Calculated properties

r²SCAN gives LaNb$_2$Ir$_2$ [I4/mmm, #139] an imaginary part of the interband dielectric function at 0.5 eV of 18, an imaginary part of the interband dielectric function at 0.75 eV of 26, an imaginary part of the interband dielectric function at 1 eV of 21, an imaginary part of the interband dielectric function at 1.25 eV of 21, an imaginary part of the interband dielectric function at 1.5 eV of 20 and an imaginary part of the interband dielectric function at 2 eV of 25.

r²SCAN predicts that Ni$_6$GaAl$_2$ [P$\bar{3}$m1, #164] has an imaginary part of the interband dielectric function at 3 eV of 7.4 and an imaginary part of the interband dielectric function at 5 eV of 12.

r²SCAN gives La$_2$AgAl [P4/mmm, #123] an imaginary part of the interband dielectric function at 3 eV of 10 and an imaginary part of the interband dielectric function at 5 eV of 4.4.

r²SCAN gives MoMnIr$_2$ [P4/mmm, #123] an imaginary part of the interband dielectric function at 0.5 eV of 36, an imaginary part of the interband dielectric function at 0.75 eV of 31, an imaginary part of the interband dielectric function at 1 eV of 31, an imaginary part of the interband dielectric function at 1.25 eV of 34, an imaginary part of the interband dielectric function at 1.5 eV of 41 and an imaginary part of the interband dielectric function at 2 eV of 46.

r²SCAN gives Ba2Rh5Si4 [Fmmm] an imaginary part of the interband dielectric function at 3 eV of 8.7 and an imaginary part of the interband dielectric function at 5 eV of 6.3.

r²SCAN predicts that CaLaNi$_2$In$_4$ [Amm2, #38] has an imaginary part of the interband dielectric function at 0.5 eV of 70, an imaginary part of the interband dielectric function at 0.75 eV of 42, an imaginary part of the interband dielectric function at 1 eV of 26, an imaginary part of the interband dielectric function at 1.25 eV of 22, an imaginary part of the interband dielectric function at 1.5 eV of 23 and an imaginary part of the interband dielectric function at 2 eV of 21.

r²SCAN gives CaMg$_2$BiN [P4/mmm, #123] an imaginary part of the interband dielectric function at 0.5 eV of 5.1, an imaginary part of the interband dielectric function at 0.75 eV of 5.6, an imaginary part of the interband dielectric function at 1 eV of 5.3, an imaginary part of the interband dielectric function at 1.25 eV of 5.3, an imaginary part of the interband dielectric function at 1.5 eV of 5.6 and an imaginary part of the interband dielectric function at 2 eV of 5.9.

r²SCAN gives Sr3Au8Al3 [C2/m] an imaginary part of the interband dielectric function at 3 eV of 6.7 and an imaginary part of the interband dielectric function at 5 eV of 4.8.

r²SCAN predicts that Tb$_2$InGe$_2$ [P4/mbm, #127] has an imaginary part of the interband dielectric function at 0.5 eV of 31, an imaginary part of the interband dielectric function at 0.75 eV of 25, an imaginary part of the interband dielectric function at 1 eV of 28, an imaginary part of the interband dielectric function at 1.25 eV of 29, an imaginary part of the interband dielectric function at 1.5 eV of 24 and an imaginary part of the interband dielectric function at 2 eV of 25.

r²SCAN gives Sc$_2$Pd$_4$Au$_3$ [C2/m, #12] an imaginary part of the interband dielectric function at 3 eV of 16 and an imaginary part of the interband dielectric function at 5 eV of 6.7.

r²SCAN gives LaZnSn [P63/mmc] an imaginary part of the interband dielectric function at 0.5 eV of 0.66, an imaginary part of the interband dielectric function at 0.75 eV of 8.1, an imaginary part of the interband dielectric function at 1 eV of 28, an imaginary part of the interband dielectric function at 1.25 eV of 31, an imaginary part of the interband dielectric function at 1.5 eV of 31 and an imaginary part of the interband dielectric function at 2 eV of 22.

r²SCAN predicts that Ag$_2$GaBi [R$\bar{3}$m, #166] has an imaginary part of the interband dielectric function at 0.5 eV of 46, an imaginary part of the interband dielectric function at 0.75 eV of 48, an imaginary part of the interband dielectric function at 1 eV of 43, an imaginary part of the interband dielectric function at 1.25 eV of 38, an imaginary part of the interband dielectric function at 1.5 eV of 30 and an imaginary part of the interband dielectric function at 2 eV of 16.

r²SCAN predicts that Ba$_2$AgAl$_4$Ge$_3$ [P$\bar{4}$m2, #115] has an imaginary part of the interband dielectric function at 3 eV of 17 and an imaginary part of the interband dielectric function at 5 eV of 6.3.

r²SCAN predicts that Ca$_2$MgPd$_4$Si$_3$ [P$\bar{4}$m2, #115] has an imaginary part of the interband dielectric function at 0.5 eV of 71, an imaginary part of the interband dielectric function at 0.75 eV of 51, an imaginary part of the interband dielectric function at 1 eV of 32, an imaginary part of the interband dielectric function at 1.25 eV of 21, an imaginary part of the interband dielectric function at 1.5 eV of 18 and an imaginary part of the interband dielectric function at 2 eV of 10.

r²SCAN predicts that La$_2$MgPt$_6$B [R$\bar{3}$m, #166] has an imaginary part of the interband dielectric function at 0.5 eV of 25, an imaginary part of the interband dielectric function at 0.75 eV of 36, an imaginary part of the interband dielectric function at 1 eV of 30, an imaginary part of the interband dielectric function at 1.25 eV of 23, an imaginary part of the interband dielectric function at 1.5 eV of 21 and an imaginary part of the interband dielectric function at 2 eV of 21.

r²SCAN gives Ca$_8$NiAu$_2$ [C2/m, #12] an imaginary part of the interband dielectric function at 0.5 eV of 69, an imaginary part of the interband dielectric function at 0.75 eV of 43, an imaginary part of the interband dielectric function at 1 eV of 27, an imaginary part of the interband dielectric function at 1.25 eV of 19, an imaginary part of the interband dielectric function at 1.5 eV of 15 and an imaginary part of the interband dielectric function at 2 eV of 8.0.